{"formula": "SrZnNBr", "sg": "Cmcm", "xc": "r²SCAN", "ΔEf [eV per atom]": -1.21}
{"formula": "Cu4MgS3", "sg": "P-43m", "xc": "HSE", "ΔEf [eV per atom]": -0.24}
{"formula": "MnVTe2", "sg": "R-3m", "xc": "r2SCAN+rVV10", "ΔEf [eV per atom]": -0.52}
{"formula": "Hg6TlIn4", "sg": "P4/mmm", "xc": "r²SCAN", "ΔEf [eV per atom]": 0.03}
{"formula": "SnBr2Cl4", "sg": "P1", "case": "ISPIN = 1", "xc": "r2SCAN+rVV10", "ΔEf [eV per atom]": -0.81}
{"formula": "La3ScO", "sg": "Pm-3m", "xc": "r²SCAN", "ΔEf [eV per atom]": -1.23}
{"formula": "LaB2N", "sg": "Cmmm", "xc": "r²SCAN", "ΔEf [eV per atom]": -0.98}
{"formula": "AgScP2S6", "sg": "P-31c", "xc": "r2SCAN+rVV10", "ΔEf [eV per atom]": -0.79}
{"formula": "thallium antimony disulfide", "sg": "R3", "xc": "r²SCAN", "ΔEf [eV per atom]": -0.38}
{"formula": "AcSnBr", "sg": "P4/nmm", "xc": "r2SCAN+rVV10", "ΔEf [eV per atom]": -1.44}
{"formula": "beryllium carbonate", "sg": "C222_1", "experimental value": "BeCO3 (phase not stated): formation enthalpy = -245 kcal/mol (298.15 K)", "xc": "r²SCAN", "ΔEf [eV per atom]": -1.95}
{"formula": "ScAl3O6", "sg": "P1", "xc": "GGA-PBEsol", "ΔEf [eV per atom]": -3.06}
{"formula": "MgIr7", "sg": "Fm-3m", "xc": "r²SCAN", "ΔEf [eV per atom]": -0.15}
{"formula": "AgInSiS4", "sg": "I-4", "xc": "r²SCAN", "ΔEf [eV per atom]": -0.66}
{"formula": "SrZrN2", "sg": "P6_3/mmc", "xc": "r2SCAN+rVV10", "ΔEf [eV per atom]": -1.64}
{"formula": "Rb3PdP", "sg": "Cmcm", "xc": "r2SCAN+rVV10", "ΔEf [eV per atom]": -0.25}